Simulation summary

tetragonal Al₆GaSb₇ [I4̄m2, #119] by PET-OMat-S (machine-learned potential) => isotropic shear modulus μ (Hill approximation) 28.32 GPa, E_VRH 71.17 GPa, elastic modulus C11 91.55 GPa, elastic modulus C12 19.06 GPa, elastic modulus C13 35.72 GPa, elastic modulus C33 74.56 GPa